Computed values

r2SCAN+rVV10 predicts that the LaNiO<sub>3</sub>(001)/wz-GaN(0001)/LaNiO<sub>3</sub>(001) heterostructure in short circuit with LaO electrode termination at both interfaces (8 cation planes thick, cubic perovskite LaNiO3 strained to fit the film, single domain, planes counted from the interface that the polarization points away from) (remark: not checked against measurements; an electrode reconstructed; an interface reacted) has a mean QTAIM charge of the cations in cation plane 1 of 1.62 e, a mean QTAIM charge of the cations in cation plane 2 of 1.62 e, a mean QTAIM charge of the cations in cation plane 3 of 1.62 e, a mean QTAIM charge of the cations in cation plane 4 of 1.62 e, a mean QTAIM charge of the cations in cation plane 5 of 1.62 e and a mean QTAIM charge of the cations in cation plane 6 of 1.62 e.
r2SCAN+rVV10 predicts that a short-circuited capacitor of wurtzite Al<sub>0.67</sub>Sc<sub>0.33</sub>N (0001) between a Pt(111) bottom electrode and a Pd(111) top electrode (8 cation planes thick, ordered alloy with zigzag chains of the rarer cation, fcc Pt and fcc Pd strained to fit the film, abrupt single-domain model, polarized toward the top interface, planes counted from the interface that the polarization points away from) (remark: not checked against measurements) has a mean QTAIM charge of the cations in cation plane 1 of 2.23 e, a mean QTAIM charge of the cations in cation plane 2 of 2.23 e, a mean QTAIM charge of the cations in cation plane 3 of 2.23 e, a mean QTAIM charge of the cations in cation plane 4 of 2.23 e, a mean QTAIM charge of the cations in cation plane 5 of 2.23 e and a mean QTAIM charge of the cations in cation plane 6 of 2.23 e.
r2SCAN+rVV10 gives a metal-ferroelectric-metal stack of (111)-oriented Pca2_1 Hf<sub>0.5</sub>Zr<sub>0.5</sub>O<sub>2</sub> and Pt(111) electrodes at zero bias (6 cation planes thick, ordered alloy, fcc Pt strained to fit the film, abrupt single-domain model, polarization counted from cubic fluorite, polarized from bottom to top, with one O vacancy just above cation plane 1 from the bottom (by its place in the cubic fluorite), on a site that is threefold in the bulk, one per 45 Å², neutral cell, planes counted from the interface that the polarization points away from) (remark: not checked against measurements; an electrode reconstructed; the vacancy moved to another sort of site, and these values are for that one) a mean QTAIM charge of the cations in cation plane 1 of 2.58 e, a mean QTAIM charge of the cations in cation plane 2 of 2.67 e, a mean QTAIM charge of the cations in cation plane 3 of 2.67 e, a mean QTAIM charge of the cations in cation plane 4 of 2.67 e, a mean QTAIM charge of the cations in cation plane 5 of 2.67 e and a mean QTAIM charge of the cations in cation plane 6 of 2.58 e.
r2SCAN+rVV10 gives a shorted capacitor of wurtzite Al0.67Sc0.33N (0001) between Ti-ended TiN(111) electrodes (8 cation planes thick, ordered alloy with zigzag chains of the rarer cation, rock-salt TiN strained to fit the film, single domain, with In in place of all the outermost cations at its top interface, polarized away from the top interface, planes counted from the interface that the polarization points away from) (remark: not checked against measurements; the electrode is strained by up to 5.6%; an interface reacted) a mean QTAIM charge of the cations in cation plane 1 of 0.56 e, a mean QTAIM charge of the cations in cation plane 2 of 2.22 e, a mean QTAIM charge of the cations in cation plane 3 of 2.23 e, a mean QTAIM charge of the cations in cation plane 4 of 2.23 e, a mean QTAIM charge of the cations in cation plane 5 of 2.23 e and a mean QTAIM charge of the cations in cation plane 6 of 2.23 e.
r2SCAN+rVV10 gives a shorted capacitor of polar (Pca21) Hf0.5Zr0.5O2 (001) between Ta-ended TaN(111) electrodes (8 cation planes thick, ordered alloy, rock-salt TaN strained to fit the film, abrupt single-domain model, polarization counted from cubic fluorite, with 1 O removed for each outermost cation at its top interface, polarized away from the top interface, planes counted from the interface that the polarization points away from) (remark: not checked against measurements) a mean QTAIM charge of the cations in cation plane 1 of 2.06 e, a mean QTAIM charge of the cations in cation plane 2 of 2.67 e, a mean QTAIM charge of the cations in cation plane 3 of 2.67 e, a mean QTAIM charge of the cations in cation plane 4 of 2.67 e, a mean QTAIM charge of the cations in cation plane 5 of 2.67 e and a mean QTAIM charge of the cations in cation plane 6 of 2.67 e.
r2SCAN+rVV10 gives a polar Pca2_1 Hf<sub>0.5</sub>Zr<sub>0.5</sub>O<sub>2</sub>(001) slab between the O faces of two IrO<sub>2</sub>(100) electrodes shorted together (8 cation planes thick, ordered alloy, rutile IrO2 strained to fit the film, abrupt single-domain model, polarization counted from cubic fluorite, with 1/2 N added for each outermost cation at its top interface, polarized toward the top interface, planes counted from the interface that the polarization points away from) (remark: not checked against measurements) a mean QTAIM charge of the cations in cation plane 1 of 2.66 e, a mean QTAIM charge of the cations in cation plane 2 of 2.67 e, a mean QTAIM charge of the cations in cation plane 3 of 2.67 e, a mean QTAIM charge of the cations in cation plane 4 of 2.67 e, a mean QTAIM charge of the cations in cation plane 5 of 2.67 e and a mean QTAIM charge of the cations in cation plane 6 of 2.67 e.